Calculated properties

r²SCAN run on Mg16ScAl12 in I-43m, Sn substituting for Mg (16-fold site), 1 in 16 finished: density of states within about 0.4 eV of the Fermi level = 0.377 states/eV per atom
PW91 run on tetragonal diplatinum silicide, Au_Pt defect, substituted fraction x = 1/16 finished: density of states within about 0.4 eV of the Fermi level = 0.256 states/eV per atom
PBEsol run on Cu2 Ga1 Mn1 Te4 in I-4, No. 82, Sn_Ga defect, substituted fraction x = 1/4 finished: density of states within about 0.4 eV of the Fermi level = 0.285 states/eV per atom, spin polarisation near the Fermi level = 60.75 %, net spin moment of the cell = 16.99 μB, largest spin moment on one atom = 3.842 μB
r²SCAN run on HfCoPt6 in P4/mmm, Au substituting for Co, 1 in 4 finished: density of states within about 0.4 eV of the Fermi level = 0.651 states/eV per atom, spin polarisation near the Fermi level = -3.19 %, net spin moment of the cell = 3.349 μB, largest spin moment on one atom = 2.430 μB
r²SCAN run on Ti2CSn MAX phase in P63/mmc, neutral Sn vacancy, under +1.6% of biaxial strain in the (0001) plane (on the ordered crystal's own axes), 32-atom cell finished: density of states within about 0.4 eV of the Fermi level = 0.516 states/eV per atom
PBEsol run on ordered LiAg2Sn0.5Ge0.5 in R-3m, No. 166, neutral Ag_Ge defect, calculated in a cell of 32 atoms (remark: doubtful) finished: density of states within about 0.4 eV of the Fermi level = 0.222 states/eV per atom
rev-vdW-DF2 run on Mo1 Se2 Te2 Zr1 in P3m1, No. 156 finished: density of states within about 0.4 eV of the Fermi level = 0.452 states/eV per atom
LDA run on tetragonal WSi2 in I4/mmm, V substituting for W, 11.1% V finished: density of states within about 0.4 eV of the Fermi level = 0.184 states/eV per atom
PBEsol run on PtPdSi2 in P21/m, Ge substituting for Si (site 1 of 2), 12.5% Ge finished: density of states within about 0.4 eV of the Fermi level = 0.254 states/eV per atom
LDA run on Si4GeC3 in P-43m, Ga substituting for Si, 6.25% Ga finished: density of states within about 0.4 eV of the Fermi level = 0.168 states/eV per atom
r²SCAN run on S3 Se1 Ta1 W1 in P3m1, No. 156, neutral W_Ta defect, calculated in a cell of 24 atoms (remark: doubtful) finished: density of states within about 0.4 eV of the Fermi level = 0.245 states/eV per atom
PBEsol run on K1 O3 Sn1 in P4mm, No. 99, Pb_Sn defect, 25% Pb doping (remark: doubtful) finished: density of states within about 0.4 eV of the Fermi level = 0.738 states/eV per atom
r2SCAN+SOC run on Ba2CuHgS4 in P4/mmm, Ga substituting for Hg, 1 in 4 finished: density of states within about 0.4 eV of the Fermi level = 0.096 states/eV per atom
PBEsol run on Au1 Cu1 Sb1 in Pmm2, No. 25, neutral Vac_Sb defect (next to 6 Au and 3 Cu), calculated in a cell of 24 atoms finished: density of states within about 0.4 eV of the Fermi level = 0.326 states/eV per atom
PBEsol run on MnP-type nickel monogermanide finished: density of states within about 0.4 eV of the Fermi level = 0.336 states/eV per atom
PBEsol run on indium metal in I4/mmm, No. 139, Cd_In defect, substituted fraction x = 1/27 finished: density of states within about 0.4 eV of the Fermi level = 0.433 states/eV per atom
r²SCAN run on B32 LiGa, neutral Ga_Li defect, calculated in a cell of 32 atoms finished: density of states within about 0.4 eV of the Fermi level = 0.145 states/eV per atom
PBEsol run on Ag1 Cu1 Ni4 Sn2 in R-3m, No. 166, +1.6% in-plane biaxial strain, (0001)-oriented (pseudocubic {111}) finished: density of states within about 0.4 eV of the Fermi level = 0.601 states/eV per atom
LDA run on Al2 C3 Zr5 in R-3m, No. 166 finished: density of states within about 0.4 eV of the Fermi level = 0.348 states/eV per atom
PBEsol+D3(BJ) run on Ag3Sb in Pmm2 finished: density of states within about 0.4 eV of the Fermi level = 0.269 states/eV per atom
PBE run on nickel monoaluminide in R-3m, No. 166, neutral C_i defect, calculated in a cell of 32 atoms finished: density of states within about 0.4 eV of the Fermi level = 0.479 states/eV per atom
PBEsol run on Nb2 Pd1 S6, nanosheet finished: density of states within about 0.4 eV of the Fermi level = 0.173 states/eV per atom
MS2 run on N6 Nb5 Ta1 in P-6m2, No. 187, Ti_Nb defect (site 2 of 3), 6.67% Ti doping finished: density of states within about 0.4 eV of the Fermi level = 0.211 states/eV per atom
PBE run on ordered Hf0.6Zr0.4N in C2/m, No. 12, Sn_Hf defect (site 2 of 2), substituted fraction x = 1/9 finished: density of states within about 0.4 eV of the Fermi level = 0.288 states/eV per atom
PBE run on Sr2CuAsO6 in Fm-3m finished: density of states within about 0.4 eV of the Fermi level = 0.550 states/eV per atom
PBE+D4 run on Al5 As3 Ga1 N3 in P3m1, No. 156, neutral Vac_N defect (site 2 of 3), calculated in a cell of 48 atoms finished: density of states within about 0.4 eV of the Fermi level = 0.148 states/eV per atom
LDA run on C1 N1 Nb2 in R-3m, No. 166 finished: density of states within about 0.4 eV of the Fermi level = 0.331 states/eV per atom
LDA run on yttrium monochloride, S_Cl defect in a sheet, 5.56% S doping (remark: doubtful) finished: density of states within about 0.4 eV of the Fermi level = 1.089 states/eV per atom
PBE run on Hf2 Nb1 Si4 Ti1 in Pmmm, No. 47 finished: density of states within about 0.4 eV of the Fermi level = 0.514 states/eV per atom
PBEsol run on technetium in Fm-3m, No. 225 finished: density of states within about 0.4 eV of the Fermi level = 1.073 states/eV per atom
revPBE run on Al6N5P in P3m1, neutral H interstitial, 36-atom cell (remark: doubtful) finished: density of states within about 0.4 eV of the Fermi level = 0.087 states/eV per atom
r²SCAN run on Nb1 S3 Se1 W1 in P3m1, No. 156 (remark: doubtful) finished: density of states within about 0.4 eV of the Fermi level = 0.376 states/eV per atom